compound & system & method & mean Bader charge of Hf [e] & mean Bader charge of O [e] \\
\hline
ferroelectric Pca21-phase HfO2 with uncompensated V_O (1.56% of O sites) & Hf32O63 cell, energetically most favorable orientation of this phase when held to the polar phase's (001) plane at 0% equibiaxial strain & r²SCAN+rVV10 & 2.69 & -1.37 \\